First-principles data

an individual Mn adatom on Cu(111) at +1.5% (tensile) in-plane biaxial strain was studied in transition-state theory on PBEsol with r²SCAN+rVV10's prefactor (remark: not checked against measurements; only a scale, as the barrier is under 3 kT), where its rate constant k_hop(25 °C) per path, easiest direction equals 4.6e+11 s⁻¹, its rate constant k_hop(100 °C) per path, easiest direction equals 5.9e+11 s⁻¹, its rate constant k_hop(250 °C) per path, easiest direction equals 7.8e+11 s⁻¹ and its rate constant k_hop(400 °C) per path, easiest direction equals 9.2e+11 s⁻¹.
interstitial B at the coincidence interface of tetragonal MoSi2(110) with TiN(001) (most energetically favourable site, 1 impurity atom per 1.06 nm², cell matching 6:12, misorientation 1.7°, strain on TiN 2.7%/-3.8%) was studied in r2SCAN (remark: an idealized interface, with no sites tried inside the TiN), where its nearest N neighbor distance of the B solute equals 1.45 Å, its B solute charge from Bader analysis equals -0.67 e and its Voronoi volume of the B solute equals 9.4 Å^3.